Computed values

Task: estimate the r²SCAN result for ScCo in contact with aluminum nitride (10-10).
Answer: interfacial energy γ 1.56 J m-2

Task: estimate the r²SCAN result for ZrNi2Ga on BeTe(001).
Answer: interfacial energy γ 0.31 J m-2

Task: estimate the r²SCAN result for TaC on Si(110).
Answer: interfacial energy γ 1.03 J m-2

Q: What does r²SCAN give for titanium silicon carbide in contact with 6H-SiC(0001)?
A: The interfacial energy γ is 0.59 J m-2.

Q: What does r²SCAN give for samarium in contact with cadmium selenide (0001)?
A: The interfacial energy γ is -2.68 J m-2.

Task: estimate the r²SCAN result for hafnium trialuminide in contact with gallium arsenide (001).
Answer: interfacial energy γ 0.88 J m-2

Q: What does r²SCAN give for titanium nitride in contact with AlGaAs₂(110)?
A: The interfacial energy γ is 1.75 J m-2.

Task: estimate the r²SCAN result for Sn on ZnSe(110).
Answer: interfacial energy γ 0.55 J m-2

Q: What does r²SCAN give for calcium monosilicide in contact with gallium nitride (10-10)?
A: The interfacial energy γ is 0.67 J m-2.

Q: What does r²SCAN give for YGe on c-BN(001)?
A: The interfacial energy γ is 2.84 J m-2.

Task: estimate the r²SCAN result for La₂Sn₅ in contact with indium phosphide (001).
Answer: interfacial energy γ -0.05 J m-2

Task: estimate the r²SCAN result for TiCu in contact with zinc oxide (000-1).
Answer: interfacial energy γ -3.72 J m-2